DFT results

| Crystal | Space group | Functional | Largest atomic magnetic moment [μB] | Volume magnetization μ_0M [T] | Spin polarization ratio at the Fermi energy (absolute value) [%] | Energy of the lowest non-ferromagnetic order relative to the ferromagnetic state [meV per magnetic atom] |
|---|---|---|---|---|---|---|
| NpPdPb | P63/mmc | PBE | 3.77 | 0.76 | 82 | 17 |